Calculated properties

YCrO₄F (space group C2/m), valence-band holes by r2SCAN with spin–orbit coupling (remark: The holes are so heavy that they may hop rather than move in bands, which the calculation assumes) -> 300 K Seebeck coefficient when doped to 1e+18 carriers per cubic centimeter 778 uV/K, 300 K Seebeck coefficient when doped to 1e+19 carriers per cubic centimeter 579 uV/K, 300 K Seebeck coefficient when doped to 1e+20 carriers per cubic centimeter 381 uV/K, 300 K Seebeck coefficient when doped to 1e+21 carriers per cubic centimeter 183 uV/K
C₆H₄CuN₅ (space group P1̄), negative charge carriers (e⁻) by r2SCAN with spin–orbit coupling (remark: The electrons are so heavy that they may hop rather than move in bands, which the calculation assumes) -> 300 K Seebeck coefficient when doped to 1e+18 carriers per cubic centimeter -719 uV/K, 300 K Seebeck coefficient when doped to 1e+19 carriers per cubic centimeter -521 uV/K, 300 K Seebeck coefficient when doped to 1e+20 carriers per cubic centimeter -323 uV/K, 300 K Seebeck coefficient when doped to 1e+21 carriers per cubic centimeter -126 uV/K
BiGeTe3 (space group P-31m), holes by HSE06 with spin–orbit coupling -> 300 K Seebeck coefficient when doped to 1e+18 carriers per cubic centimeter 211 uV/K, 300 K Seebeck coefficient when doped to 1e+19 carriers per cubic centimeter 158 uV/K, 300 K Seebeck coefficient when doped to 1e+20 carriers per cubic centimeter 103 uV/K, 300 K Seebeck coefficient when doped to 1e+21 carriers per cubic centimeter 36 uV/K
AgGaSnTe₄ (space group I4̄), negative charge carriers (e⁻) by r2SCAN with spin–orbit coupling (remark: The undoped crystal's own electrons and holes change the coefficient by 10 μV/K or more up to 10¹⁹ per cm³ at 900 K, and the second set's often at heavier doping and lower temperature too. Those values hang on the gap, and on giving electrons and holes the same relaxation time. r2SCAN usually makes a gap too narrow. HSE06 gives these bands a gap of 0.96 eV) -> 300 K Seebeck coefficient when doped to 1e+18 carriers per cubic centimeter -382 uV/K, 300 K Seebeck coefficient when doped to 1e+19 carriers per cubic centimeter -195 uV/K, 300 K Seebeck coefficient when doped to 1e+20 carriers per cubic centimeter -68 uV/K, 300 K Seebeck coefficient when doped to 1e+21 carriers per cubic centimeter -44 uV/K
MgH₄C₄O₆ (space group C2/c), negative charge carriers (e⁻) by r2SCAN with spin–orbit coupling -> 300 K Seebeck coefficient when doped to 1e+18 carriers per cubic centimeter -721 uV/K, 300 K Seebeck coefficient when doped to 1e+19 carriers per cubic centimeter -522 uV/K, 300 K Seebeck coefficient when doped to 1e+20 carriers per cubic centimeter -324 uV/K, 300 K Seebeck coefficient when doped to 1e+21 carriers per cubic centimeter -126 uV/K
double perovskite Ca₂ScNbO₆, negative charge carriers (e⁻) by HSE06 with spin–orbit coupling -> 300 K Seebeck coefficient when doped to 1e+18 carriers per cubic centimeter -511 uV/K, 300 K Seebeck coefficient when doped to 1e+19 carriers per cubic centimeter -319 uV/K, 300 K Seebeck coefficient when doped to 1e+20 carriers per cubic centimeter -176 uV/K, 300 K Seebeck coefficient when doped to 1e+21 carriers per cubic centimeter -102 uV/K
InGa₂N₃ (space group Cc), negative charge carriers (e⁻) by HSE06 with spin–orbit coupling -> 300 K Seebeck coefficient when doped to 1e+18 carriers per cubic centimeter -254 uV/K, 300 K Seebeck coefficient when doped to 1e+19 carriers per cubic centimeter -94 uV/K, 300 K Seebeck coefficient when doped to 1e+20 carriers per cubic centimeter -25 uV/K
Cs2ZrSe3 (space group Cmcm), electrons by r2SCAN with spin–orbit coupling -> 300 K Seebeck coefficient when doped to 1e+18 carriers per cubic centimeter -571 uV/K, 300 K Seebeck coefficient when doped to 1e+19 carriers per cubic centimeter -375 uV/K, 300 K Seebeck coefficient when doped to 1e+20 carriers per cubic centimeter -195 uV/K, 300 K Seebeck coefficient when doped to 1e+21 carriers per cubic centimeter -23 uV/K
BaSbSe2F (space group P-1), holes by HSE06 with spin–orbit coupling -> 300 K Seebeck coefficient when doped to 1e+18 carriers per cubic centimeter 688 uV/K, 300 K Seebeck coefficient when doped to 1e+19 carriers per cubic centimeter 490 uV/K, 300 K Seebeck coefficient when doped to 1e+20 carriers per cubic centimeter 291 uV/K, 300 K Seebeck coefficient when doped to 1e+21 carriers per cubic centimeter 95 uV/K
YCu₂InO₄ (space group P3̄m1), valence-band holes by HSE06 with spin–orbit coupling -> 300 K Seebeck coefficient when doped to 1e+18 carriers per cubic centimeter 755 uV/K, 300 K Seebeck coefficient when doped to 1e+19 carriers per cubic centimeter 557 uV/K, 300 K Seebeck coefficient when doped to 1e+20 carriers per cubic centimeter 359 uV/K, 300 K Seebeck coefficient when doped to 1e+21 carriers per cubic centimeter 166 uV/K
Ag2InBS4 (space group I-4), electrons by r2SCAN with spin–orbit coupling -> 300 K Seebeck coefficient when doped to 1e+18 carriers per cubic centimeter -291 uV/K, 300 K Seebeck coefficient when doped to 1e+19 carriers per cubic centimeter -120 uV/K, 300 K Seebeck coefficient when doped to 1e+20 carriers per cubic centimeter -32 uV/K
skutterudite IrSb₃, negative charge carriers (e⁻) by r2SCAN with spin–orbit coupling (remark: The undoped crystal's own electrons and holes change the coefficient by 10 μV/K or more up to 10¹⁸ per cm³ at 600 K and up to 10¹⁹ at 900 K, and the second set's often at heavier doping and lower temperature too. Those values, of which some even have their sign reversed, hang on the gap, and on giving electrons and holes the same relaxation time. HSE06 gives these bands a gap of 0.70 eV) -> 300 K Seebeck coefficient when doped to 1e+18 carriers per cubic centimeter -348 uV/K, 300 K Seebeck coefficient when doped to 1e+19 carriers per cubic centimeter -172 uV/K, 300 K Seebeck coefficient when doped to 1e+20 carriers per cubic centimeter -82 uV/K, 300 K Seebeck coefficient when doped to 1e+21 carriers per cubic centimeter -58 uV/K
SrGaSbO (space group P6₃mc), valence-band holes by r2SCAN with spin–orbit coupling -> 300 K Seebeck coefficient when doped to 1e+18 carriers per cubic centimeter 370 uV/K, 300 K Seebeck coefficient when doped to 1e+19 carriers per cubic centimeter 187 uV/K, 300 K Seebeck coefficient when doped to 1e+20 carriers per cubic centimeter 61 uV/K
Te2O3F2 (space group P-1), electrons by r2SCAN with spin–orbit coupling -> 300 K Seebeck coefficient when doped to 1e+18 carriers per cubic centimeter -564 uV/K, 300 K Seebeck coefficient when doped to 1e+19 carriers per cubic centimeter -368 uV/K, 300 K Seebeck coefficient when doped to 1e+20 carriers per cubic centimeter -187 uV/K, 300 K Seebeck coefficient when doped to 1e+21 carriers per cubic centimeter -67 uV/K
low-temperature GeS₂ (space group Fdd2), negative charge carriers (e⁻) by r2SCAN with spin–orbit coupling -> 300 K Seebeck coefficient when doped to 1e+18 carriers per cubic centimeter -633 uV/K, 300 K Seebeck coefficient when doped to 1e+19 carriers per cubic centimeter -435 uV/K, 300 K Seebeck coefficient when doped to 1e+20 carriers per cubic centimeter -238 uV/K, 300 K Seebeck coefficient when doped to 1e+21 carriers per cubic centimeter -61 uV/K
Ag₂HgSnTe₂Se₂ (space group C2), negative charge carriers (e⁻) by r2SCAN with spin–orbit coupling (remark: The undoped crystal's own electrons and holes change the coefficient by 10 μV/K or more up to 10¹⁸ per cm³ at 300 K, up to 10¹⁹ at 600 K and up to 10¹⁹ at 900 K, and the second set's often at heavier doping and lower temperature too. Those values hang on the gap, and on giving electrons and holes the same relaxation time. r2SCAN usually makes a gap too narrow. HSE06 gives these bands a gap of 0.32 eV) -> 300 K Seebeck coefficient when doped to 1e+18 carriers per cubic centimeter -124 uV/K, 300 K Seebeck coefficient when doped to 1e+19 carriers per cubic centimeter -64 uV/K, 300 K Seebeck coefficient when doped to 1e+20 carriers per cubic centimeter -56 uV/K
Al₂WO₆ (space group P4₂/mnm), negative charge carriers (e⁻) by r2SCAN with spin–orbit coupling -> 300 K Seebeck coefficient when doped to 1e+18 carriers per cubic centimeter -516 uV/K, 300 K Seebeck coefficient when doped to 1e+19 carriers per cubic centimeter -320 uV/K, 300 K Seebeck coefficient when doped to 1e+20 carriers per cubic centimeter -142 uV/K, 300 K Seebeck coefficient when doped to 1e+21 carriers per cubic centimeter -40 uV/K
Mg₂SnF₆ (space group P3̄1m), negative charge carriers (e⁻) by HSE06 with spin–orbit coupling -> 300 K Seebeck coefficient when doped to 1e+18 carriers per cubic centimeter -497 uV/K, 300 K Seebeck coefficient when doped to 1e+19 carriers per cubic centimeter -307 uV/K, 300 K Seebeck coefficient when doped to 1e+20 carriers per cubic centimeter -170 uV/K, 300 K Seebeck coefficient when doped to 1e+21 carriers per cubic centimeter -71 uV/K
BiNbO₄ (space group I4₁/a), valence-band holes by HSE06 with spin–orbit coupling -> 300 K Seebeck coefficient when doped to 1e+18 carriers per cubic centimeter 663 uV/K, 300 K Seebeck coefficient when doped to 1e+19 carriers per cubic centimeter 465 uV/K, 300 K Seebeck coefficient when doped to 1e+20 carriers per cubic centimeter 269 uV/K, 300 K Seebeck coefficient when doped to 1e+21 carriers per cubic centimeter 91 uV/K
Y4Si2O7S3 (space group I41/amd), electrons by HSE -> 300 K Seebeck coefficient when doped to 1e+18 carriers per cubic centimeter -536 uV/K, 300 K Seebeck coefficient when doped to 1e+19 carriers per cubic centimeter -339 uV/K, 300 K Seebeck coefficient when doped to 1e+20 carriers per cubic centimeter -157 uV/K, 300 K Seebeck coefficient when doped to 1e+21 carriers per cubic centimeter -8 uV/K
double perovskite Sr₂CoNbO₆ (space group Fm3̄m), valence-band holes by r2SCAN+U with spin–orbit coupling -> 300 K Seebeck coefficient when doped to 1e+18 carriers per cubic centimeter 812 uV/K, 300 K Seebeck coefficient when doped to 1e+19 carriers per cubic centimeter 614 uV/K, 300 K Seebeck coefficient when doped to 1e+20 carriers per cubic centimeter 417 uV/K, 300 K Seebeck coefficient when doped to 1e+21 carriers per cubic centimeter 227 uV/K
La₂HfN₂Se₂ (space group I4/mmm), negative charge carriers (e⁻) by r2SCAN with spin–orbit coupling (remark: The undoped crystal's own electrons and holes change the coefficient by 10 μV/K or more up to 10¹⁸ per cm³ at 900 K, and the second set's often at heavier doping and lower temperature too. Those values hang on the gap, and on giving electrons and holes the same relaxation time. r2SCAN usually makes a gap too narrow. HSE06 gives these bands a gap of 1.59 eV) -> 300 K Seebeck coefficient when doped to 1e+18 carriers per cubic centimeter -472 uV/K, 300 K Seebeck coefficient when doped to 1e+19 carriers per cubic centimeter -274 uV/K, 300 K Seebeck coefficient when doped to 1e+20 carriers per cubic centimeter -93 uV/K, 300 K Seebeck coefficient when doped to 1e+21 carriers per cubic centimeter -42 uV/K
AgMnO₄ (space group P2₁/c), negative charge carriers (e⁻) by HSE06 with spin–orbit coupling -> 300 K Seebeck coefficient when doped to 1e+18 carriers per cubic centimeter -691 uV/K, 300 K Seebeck coefficient when doped to 1e+19 carriers per cubic centimeter -492 uV/K, 300 K Seebeck coefficient when doped to 1e+20 carriers per cubic centimeter -297 uV/K, 300 K Seebeck coefficient when doped to 1e+21 carriers per cubic centimeter -117 uV/K
Ca₂NbN₃ (space group C2/c), negative charge carriers (e⁻) by r2SCAN with spin–orbit coupling -> 300 K Seebeck coefficient when doped to 1e+18 carriers per cubic centimeter -489 uV/K, 300 K Seebeck coefficient when doped to 1e+19 carriers per cubic centimeter -294 uV/K, 300 K Seebeck coefficient when doped to 1e+20 carriers per cubic centimeter -121 uV/K, 300 K Seebeck coefficient when doped to 1e+21 carriers per cubic centimeter -34 uV/K